| crystal | symmetry | case | method | remark | result |
|---|---|---|---|---|---|
| HfMnF6 | No. 148 | - | TM | - | calculated bandgap energy 2.97 eV |
| Cd2Nb2O7 | C2/m | - | HSE06 | - | calculated bandgap energy 4.90 eV |
| Cr2VHf2N5 | No. 160 | - | PBEsol | doubtful | DOS within ~0.2 eV of E_F 0.393 states/eV per atom; degree of spin polarisation around E_F 33.80 % |
| SnPbK2GeS4 | No. 8 | in the K2PbSnGeSe4 lattice | r2SCAN | - | calculated bandgap energy 1.19 eV |
| Ti3Ru5 | P4/mmm | - | r2SCAN | - | bulk modulus 241 GPa |
| Ni2FeAl | Fm-3m | - | PBEsol | - | E_form -0.31 eV/atom |
| Ru2CoSb | No. 225 | - | PBEsol | - | orbital contribution to the magnetic moment of the most magnetic element 0.141 Bohr magnetons |
| Cu7Co2 | No. 162 | - | HSE06 | - | calculated bandgap energy 0.00 eV |
| YLaAg2S4 | No. 119 | - | MVS | - | direction-averaged hole mass m_h (harmonic mean) 0.602 m_0 |
| Ba2Ca2Zn2AsPBi2 | No. 8 | P = 6 GPa | MN12-SX | - | calculated bandgap energy 0.73 eV |
| Al4Co2AgRu | No. 139 | - | BLYP | - | calculated bandgap energy 0.00 eV |
| Zr5S4 | I4/m | - | WC | - | DOS within ~0.2 eV of E_F 0.732 states/eV per atom |
| In2V3 | No. 166 | P = 2 GPa | PBEsol | - | DOS within ~0.2 eV of E_F 0.880 states/eV per atom |
| PdCoNi4 | Pmmm | - | PBEsol+DMFT | - | maximum PM-phase persistent d-shell moment 1.354 Bohr magnetons; maximum instantaneous local moment of a d shell 1.794 Bohr magnetons; m*/m_band 2.759 |
| Ti2ZrHfSe8 | - | 2D sheet, +0.5% in-plane uniaxial strain perpendicular to the shortest lattice vector | HSE06 | - | calculated bandgap energy 0.64 eV |
| InAg2SbSe4 | No. 119 | - | HSE06 | - | calculated bandgap energy 0.00 eV |
| NbPt4Se8Te2 | P3m1 | +1.6% biaxial strain in the (0001) plane | r²SCAN+D3(BJ) | - | perpendicular strain ε_⊥ along the (0001) normal -3.019 % |
| Ni4PtFeMn4 | No. 99 | - | PET-OMat-S (machine-learned potential) | doubtful: it relaxed to a cell whose proportions differ from the given one's by over 8% | bulk modulus 152 GPa |
| HfAc2N2O2 | No. 139 | - | r2SCAN | doubtful | direction-averaged hole mass m_h (harmonic mean) 0.387 m_0 |
| BaMg6Cu2Au2 | Amm2 | - | PET-OMAD-S (machine-learned potential) | - | bulk modulus 53 GPa |
| Al2RhRu2Ta | No. 99 | - | r²SCAN+rVV10 | - | DOS within ~0.2 eV of E_F 0.426 states/eV per atom |
| Ni2ZnBr6 | No. 162 | - | DD-r²SCANH | - | calculated bandgap energy 3.92 eV |
| W5Ta4Hf | No. 123 | - | r2SCAN | - | volume 17.1 Å³/atom |
| C10H2Cl2O2S2 | No. 14 | P = 4 GPa | rVV10 | - | lowest ω_opt(Γ) (< 0 if imaginary) 13.11 1/cm |
| Zn3CdSn4As6Sb2 | P1 | - | HSE06 | - | calculated bandgap energy 0.39 eV |
| Ni5Pt5Co2 | No. 12 | - | r2SCAN | - | E_form -0.11 eV/atom |
| ZnHg2Mg2Se5 | No. 119 | - | PET-MAD-S 1.6 (machine-learned potential) | - | bulk modulus 49 GPa |
| Al3Zn5La2 | No. 115 | P = 4.5 GPa | HISS+SOC | - | calculated bandgap energy 0.00 eV |
| Ag2Cs3I | No. 123 | - | r2SCAN | - | direction-averaged hole mass m_h (harmonic mean) 0.220 m_0; G_H 6.33 GPa; Young's modulus (Voigt–Reuss–Hill average) 15.60 GPa; single-crystal elastic constant C11 18.12 GPa; single-crystal elastic constant C12 5.81 GPa |
| AgBGeS4 | No. 82 | - | HSE06 | - | CBM effective mass 0.45 m_0 |
| Ga2Fe | No. 123 | - | PBEsol | not the ground state; doubtful | volume 14.8 Å³/atom |
| UCa2As2O10 | No. 12 | - | ωB97X | - | calculated minimum direct band gap 9.655 eV |